With DFT-PBEsol, we obtain for w-AlN with 8.33% La on the cation sublattice, ordered as complete columns parallel to c (stress-free, Al44La4N48 cell) a clamped static relative permittivity perpendicular to the c axis of 10.17 and an ε_zz (static, z ∥ c) at constant strain of 11.02.